Computed values

When Cd incorporated on the Ga sublattice next to Cd incorporated on the Ga sublattice in GaN (gallium mononitride) (net spin 3 μB at charge +1 and 2 μB at charge 0) is calculated with DD-r2SCAN (remark: the spin is unsure), the transition level above valence band (+1/0) is 0.30 eV and the transition level below conduction band (+1/0) is 3.39 eV.
When Fe incorporated on the Ga sublattice next to Zn incorporated on the Ga sublattice in monoclinic gallium sesquioxide (in its lowest form at each charge) is calculated with DD-r2SCAN (remark: the spin is unsure; not checked against measurements), the transition level above valence band (+1/0) is 0.95 eV, the pressure coefficient of the transition level's height above the valence band (+1/0) is 15 meV/GPa and the pressure coefficient of the transition level's depth below the conduction band (+1/0) is 30 meV/GPa.
When Gd incorporated on the Si sublattice in hafnon (hafnium(IV) silicate) is calculated with r2SCAN with HSE06 band edges (remark: the carriers may be the host's own; a charge may not be stable; the host's gap may be too narrow; the carriers probably lie mostly on the host's atoms; this method missed its lab check; 4f levels left out), the transition level above valence band (+3/+2) is 0.37 eV and the transition level below conduction band (+3/+2) is 6.87 eV.
We ran HISS on Y incorporated on the Zr sublattice next to the H interstitial in ordered Hf0.5Zr0.5O2 (space group Pc) (net spin 1 μB at charge -1 and 0 μB at charge -2, in a metastable form at charge -1) (remark: one charge is never the lowest (negative U); this method missed its lab check) and found that its transition level above valence band (-1/-2) is 2.97 eV and its transition level below conduction band (-1/-2) is 3.52 eV.
When the N interstitial in ordered Mg0.75Cd0.25Te (space group P-43m) (an ordered alloy) is calculated with r2SCAN+rVV10 with HSE06 band edges (remark: a lower state may be missing; spin-orbit coupling matters here, and is left out; the host's gap may be too narrow), the transition level above valence band (+1/0) is 0.74 eV, the transition level below conduction band (+1/0) is 2.01 eV, the transition level above valence band (0/-1) is 1.29 eV and the transition level below conduction band (0/-1) is 1.47 eV.
We ran G0W0 from r2SCAN + r2SCAN relaxation energies on the Ag interstitial in ordered Ga0.125Al0.875N (space group Cm) (an ordered alloy) (remark: a lower state may be missing; less sure for a partly filled d or f shell; the host's gap may be too narrow; not converged with the cell's size; not checked against measurements) and found that its transition level above valence band (+1/-1) is 4.71 eV.
We ran DD-RSH-CAM on Cu incorporated on the Ga sublattice in ordered Ga0.5Al0.5Sb (space group P-4m2) (an ordered alloy) (remark: spin-orbit coupling matters here, and is left out; may be too deep; less sure for a partly filled d or f shell; a charge may not be stable; this method missed its lab check) and found that its transition level above valence band (-1/-2) is 0.49 eV and its transition level below conduction band (-1/-2) is 0.67 eV.
We ran DD-r2SCAN on As incorporated on the Si sublattice next to the Si vacancy in 4H-carborundum (in its lowest form at each charge) (remark: its two charges lie on unlike sites or axes; not checked against measurements) and found that its transition level above valence band (-2/-3) is 3.02 eV, its pressure coefficient of the transition level's height above the valence band (-2/-3) is 9 meV/GPa and its pressure coefficient of the transition level's depth below the conduction band (-2/-3) is -6 meV/GPa.